Calculated properties

Q: What does r²SCAN+rVV10 with HSE06 band edges give for monolayer MoSe<sub>2</sub> stacked on monolayer PtSTe (remark: this method failed a lab check: barrier for holes)?
A: The band offset VBM(PtSTe) − VBM(MoSe<sub>2</sub>) is 0.597 eV.

Q: What does r²SCAN+rVV10 with HSE06 band edges give for monolayer SnS<sub>2</sub> stacked on monolayer GeS (remark: this method failed a lab check: barrier for holes)?
A: The band offset VBM(GeS) − VBM(SnS<sub>2</sub>) is 1.77 eV.

Task: estimate the r²SCAN+rVV10 with HSE06 band edges result for monolayer HfSe<sub>2</sub> stacked on monolayer Mo<sub>0.5</sub>W<sub>0.5</sub>Te<sub>2</sub> (remark: this method failed a lab check: barrier for holes).
Answer: band offset VBM(Mo<sub>0.5</sub>W<sub>0.5</sub>Te<sub>2</sub>) − VBM(HfSe<sub>2</sub>) 0.877 eV

Task: estimate the r²SCAN+rVV10 with HSE06 band edges result for MoSTe on MoTeS (remark: unreliable, as it has next to no gap; this method failed a lab check: barrier for holes).
Answer: band offset VBM(MoTeS) − VBM(MoSTe) -1.13 eV

Task: estimate the r²SCAN+rVV10 with HSE06 band edges result for monolayer WSSe stacked on monolayer MoTe<sub>2</sub> (remark: this method failed a lab check: barrier for holes).
Answer: band offset VBM(MoTe<sub>2</sub>) − VBM(WSSe) 0.160 eV

Task: estimate the r²SCAN+rVV10 with HSE06 band edges result for monolayer ZrS<sub>3</sub> stacked on monolayer SiH (remark: this method failed a lab check: barrier for holes).
Answer: band offset VBM(SiH) − VBM(ZrS<sub>3</sub>) 1.09 eV

Q: What does r²SCAN+rVV10 with HSE06 band edges give for monolayer Bi<sub>2</sub>Se<sub>3</sub> stacked on monolayer HfS<sub>2</sub> (remark: this method failed a lab check: barrier for holes)?
A: The band offset VBM(HfS<sub>2</sub>) − VBM(Bi<sub>2</sub>Se<sub>3</sub>) is -0.531 eV.

Q: What does r²SCAN+rVV10 with HSE06 band edges give for MoS2 on MoSeTe (remark: this method failed a lab check: barrier for holes)?
A: The band offset VBM(MoSeTe) − VBM(MoS<sub>2</sub>) is 1.16 eV.

Q: What does r²SCAN+rVV10 with HSE06 band edges give for monolayer ZrS<sub>2</sub> stacked on monolayer MoSSe (remark: this method failed a lab check: barrier for holes)?
A: The band offset VBM(MoSSe) − VBM(ZrS<sub>2</sub>) is 1.35 eV.

Q: What does r²SCAN+rVV10 with HSE06 band edges give for SiH on BiOBr (remark: this method failed a lab check: barrier for holes)?
A: The band offset VBM(BiOBr) − VBM(SiH) is -2.38 eV.

Q: What does r²SCAN+rVV10 with HSE06 band edges give for monolayer WTeS stacked on monolayer MoSeS (remark: this method failed a lab check: barrier for holes)?
A: The band offset VBM(MoSeS) − VBM(WTeS) is -0.255 eV.

Task: estimate the r²SCAN+rVV10 with HSE06 band edges result for TiNBr on PtSe2 (remark: this method failed a lab check: barrier for holes).
Answer: band offset VBM(PtSe<sub>2</sub>) − VBM(TiNBr) 1.10 eV

Q: What does r²SCAN+rVV10 with HSE06 band edges give for Mo0.25W0.75Te2 on WSeS (remark: this method failed a lab check: barrier for holes)?
A: The band offset VBM(WSeS) − VBM(Mo<sub>0.25</sub>W<sub>0.75</sub>Te<sub>2</sub>) is -1.02 eV.

Task: estimate the r²SCAN+rVV10 with HSE06 band edges result for ZnPS3 on SnS2 (remark: this method failed a lab check: barrier for holes).
Answer: band offset VBM(SnS<sub>2</sub>) − VBM(ZnPS<sub>3</sub>) -0.639 eV

Task: estimate the r²SCAN+rVV10 with HSE06 band edges result for monolayer In2Se3-up stacked on monolayer HfSeS (remark: this method failed a lab check: barrier for holes).
Answer: band offset VBM(HfSeS) − VBM(In<sub>2</sub>Se<sub>3</sub>-up) 0.750 eV